{"formula": "BiNiHf", "sg": "F-43m, cubic", "case": "+3% (110) biaxial strain", "xc": "SevenNet-0 (machine-learned potential)", "volume [Å³/atom]": 20.7}
{"formula": "Ni2TaP2", "sg": "P-3m1, trigonal", "xc": "HSE06", "volume [Å³/atom]": 13.3}
{"formula": "AgBaI5Br", "sg": "P1, triclinic", "xc": "PET-OMAD-S (machine-learned potential)", "volume [Å³/atom]": 43.2}
{"formula": "Pd3Sc2Ca", "sg": "P4/mmm, tetragonal", "xc": "r2SCAN", "volume [Å³/atom]": 19.2}
{"formula": "In2BP2Sb", "sg": "P3m1, trigonal", "xc": "r2SCAN", "volume [Å³/atom]": 23.8}
{"formula": "FeNbP", "sg": "F-43m, cubic", "xc": "r2SCAN", "volume [Å³/atom]": 14.1}
{"formula": "AgY2NaSe4", "sg": "P2/m, monoclinic", "xc": "r2SCAN", "volume [Å³/atom]": 24.8}
{"formula": "NbTi3CN3", "sg": "P4mm, tetragonal", "xc": "HISS", "volume [Å³/atom]": 9.7}
{"formula": "Sc2S3 (scandium(III) sulfide)", "sg": "C2/m, monoclinic", "xc": "WC", "volume [Å³/atom]": 20.7}
{"formula": "Ag2CdSnTe3Se", "sg": "Cm", "xc": "PBEsol", "volume [Å³/atom]": 31.3}
{"formula": "AlIrOsZr", "sg": "F-43m, cubic", "xc": "PET-OMAD-S (machine-learned potential)", "volume [Å³/atom]": 15.4}
{"formula": "GeC (germanium carbide)", "sg": "R-3m, rhombohedral", "case": "+1.5% (10-10) biaxial strain", "xc": "OFR2", "volume [Å³/atom]": 12.7}